Task: estimate the GGA-PBEsol result for WSr$_2$BaO$_6$ in C2/m, #12 (remark: doubtful: the cell and its end members may not have kept one structure).
Answer: energy of mixing ΔE$_{mix}$ (reference states: Ba$_3$WO$_6$ and Sr$_3$WO$_6$, both in space group C2/m) 55.40 meV atom⁻¹

Task: estimate the PET-OMat-S (machine-learned potential) result for WSrBa$_2$O$_6$ in C2/m, #12 (remark: doubtful: the cell and its end members may not have kept one structure).
Answer: energy of mixing ΔE$_{mix}$ (reference states: Ba$_3$WO$_6$ and Sr$_3$WO$_6$, both in space group C2/m) -55.26 meV atom⁻¹